First-principles data

[r²SCAN] L12 ScPt3 in Pm-3m: N(E) within ~0.2 eV of E_F = 0.665 states/eV per atom, Fermi velocity averaged over the Fermi surface = 4.062 10⁵ m/s